DFT results

ordered Hg0.5Zn0.5SiAs2 (space group I-4, #82) | HSEsol, of the electrons alone, at long wavelengths | birefringence δ: 0.024 | RI: 3.433
Sn2Ag3Ge3P6 (space group I-43m, #217), temperature: 900, bands: hse06, carriers: electrons, doping: 19 | strained cells' stresses (r2SCAN) | longitudinal (P-wave) modulus fed into AMSET: 119 GPa
Pd2OCl2 (space group I41/amd, #141) | Meep, on r2SCAN with the gap of HSE06 | 193 nm extinction ratio as a wire-grid polarizer: 41.0 dB | WGP transmission T (λ = 193 nm): 27 %
Mo2KO4 (space group P1, #1) | HSE06 hybrid DFT | formation energy: -1.9 eV/atom
AlBiTe (space group Pnma, #62) | optB88-vdW | ρ: 6.14 g/cm3 | decomposition energy (negative if stable): 12 meV atom⁻¹
Ta4Sr5O15 (space group P-3m1, #164) | HSE06 hybrid DFT | optical permittivity ε_opt: 4.00 | wavenumber of the lowest optical phonon at the Γ point: -122 1/cm | highest phonon frequency at Γ with the non-analytical term correction: 913 1/cm
ordered PbTe0.2S0.8(001) (space group I4/m, #87) | r2SCAN meta-GGA | surface energy: 0.2 J m-2
WYRaRbO6 (space group F-43m, #216) | r2SCAN meta-GGA | formation energy: -2.9 eV/atom
V3TiO (space group P4/nmm, #129) | r2SCAN meta-GGA | volume: 12 Å^3/atom
MgCd2ZnSb4 (space group Pc), temperature: 300 | Boltzmann equation in r2SCAN | direction-averaged lattice contribution to the thermal conductivity at 300 K from Boltzmann transport theory at the r2SCAN level: 1.21 W/mK | smallest eigenvalue of the κL tensor at 300 K (r2SCAN-BTE): 1.08 W/mK | κL,max/κL,min at 300 K (r2SCAN, BTE): 1.28 | ⟨Γ/ω⟩ (phonon BTE, r2SCAN, 300 K): 4.20 % | relative coherence contribution to the lattice thermal conductivity at 300 K (BTE, r2SCAN): 10.43 %
Sn3HfO8(001) (space group P2/m, #10) | r2SCAN meta-GGA | surface energy: 1.5 J m-2
IrThSb (space group F-43m, #216), temperature: 300 | Boltzmann equation in PBEsol | average lattice thermal conductivity at 300 K from the Boltzmann transport equation (PBEsol): 2.03 W/mK | PBEsol Boltzmann-transport lattice thermal conductivity κl along the lowest-κ direction at 300 K: 2.03 W/mK | max/min anisotropy ratio of κ_lat at 300 K from Boltzmann transport calculations using the PBEsol functional: 1.00 | PBEsol-BTE average phonon linewidth normalized by frequency at 300 K: 3.89 % | relative contribution of phonon coherences to the lattice thermal conductivity at 300 K (BTE, PBEsol): 6.88 %
stannite Cu2ZnGeS4 (space group I-42m) | HSE06 hybrid DFT | computed band-gap energy: 1.6 eV; vs measured: band gap = 2.25 eV (stannite, 300 K, direct)
LaZnPO (space group P4/nmm), temperature: 300 | Boltzmann equation in the hybrid HSE06 | HSE06 lattice thermal conductivity κ_lat at 300 K, averaged over x, y and z: 8.1 W/mK | min. principal κL (300 K, BTE, HSE06): 3.32 W/mK | anisotropy factor κ_lat(max)/κ_lat(min) at T = 300 K from the BTE with the HSE06 hybrid functional: 3.17 | average phonon linewidth-to-frequency ratio at 300 K from the Boltzmann transport equation with HSE06: 1.91 % | wave-like tunneling fraction of κL at 300 K from the Boltzmann transport equation with HSE06: 1.55 %
TiMg2B6 (space group P6/mmm, #191) | r2SCAN meta-GGA | magnetic moment per atom: 0.0 μB/atom
Cu3Ta (space group P4/mmm, #123) | r2SCAN meta-GGA | ρ: 11.69 g/cm3 | decomposition energy (negative if stable): 56 meV atom⁻¹ | cohesive energy (E_coh): 4.86 eV/atom | N(EF): 0.46 per eV per atom